crystal; space group; case; functional; result
tetragonal HgInGaS₄; I4̄; -; r²SCAN+rVV10; "modulus of rigidity 18 GPa; E 46 GPa"
tetragonal MgGeSb₂; I4̄2d; (116) face; r²SCAN+rVV10; surface formation energy 0.62 J/m^2
MAX-phase Hf₂GeC; -; -; DFT (r2SCAN); bulk modulus B_0 166 GPa
Fe2Co3Ge; P-3m1; -; DFT (r2SCAN); "largest atom-resolved magnetic moment 3.14 Bohr magnetons; J_s 1.84 T; magnitude of the spin polarization at the Fermi level 71 %; E(lowest non-FM order) − E(FM) 99 meV per magnetic atom"
monoclinic La₃Mg₇Ir₄; C2/m; -; DFT (PBEsol); "modulus of rigidity 30 GPa; E 80 GPa"
orthorhombic TiWP₂; Imm2; -; DFT (r2SCAN); atomic volume 14.7 A^3/atom
PbMg40Zn7N32; Cm; no spin; r²SCANh; ΔH_f -0.65 eV per atom
TiV8W3; P3m1; -; DFT (r2SCAN); "modulus of rigidity 85 GPa; E 227 GPa"